First-principles data

HSE03 predicts that LaZnPO (R3̄m) has a compression modulus of 97 GPa.